First-principles data

ordered Sn₀.₃₇₅Ge₀.₃₇₅Si₀.₂₅ (space group P3m1), neutral antisite Sn on the Si sublattice (Sn_Si) (next to 1 Ge and 3 Sn), 32-atom cell; DFT-PBE; density of states N(E) averaged over approximately EF ± 0.4 eV 0.098 states/eV per atom
ordered LiScTe₁.₅Se₀.₅ (space group R3m); DFT-PBEsol (remark: doubtful: the cell and its end members may not have kept one structure); LiScTe₂–LiScSe₂ mixing energy (R3m endmembers as reference) 8.465 meV atom⁻¹
MnP-type PtSi, (001) slab, 11.8 Å film; PET-OMat-S (machine-learned potential); surface energy per unit area 1.38 J/m²
cadmium tin fluoride (CdSnF₆) (space group R3̄), Al atom occupying a Sn lattice site (Al_Sn), 1 in 4; PET-OMat-S (machine-learned potential); substitution energy E_sub -1.21 eV
Si3C2Ge (space group I-4m2), (100) surface, 6.5 Å film; DFT-PBEsol; work function 4.58 eV
ordered Ge₀.₅Si₀.₅O₂ (space group P2₁/c), (010) slab, 8.7 Å film; r2SCAN+D3(BJ)-ATM; CBM depth below vacuum 5.02 eV
ordered Cd₀.₅Hg₀.₅Te (space group Pmn2₁), (100) slab, 4.6 Å film; PBEsol+D3; CBM depth below vacuum 3.09 eV
BiTeI (space group P3m1); r2SCAN+D3(BJ); average volume per atom 38.6 Å³/atom
nickel aluminum arsenide (Ni₂AlAs) (space group Pmc2₁), (010) slab, 11.4 Å film; DFT-PBE; surface energy per unit area 1.03 J/m²
intermetallic PtNi₂ (space group P2₁/m), (010) slab, 5.3 Å film; DFT-PBE; net spin moment 0.66 μB/atom
lithium gallium sulfide (LiGaS₂) (space group Pmn2₁), (100) slab, 5.7 Å film; HSE06@PBE; CBM depth below vacuum 3.63 eV
ordered MoS₀.₅Te₁.₅ (space group P3m1), neutral S self-interstitial (Sᵢ), 24-atom cell, from the pure elements; MACE-MPA-0 (machine-learned potential) (remark: doubtful: it includes the strain energy of another functional's geometry); ΔEf 1.56 eV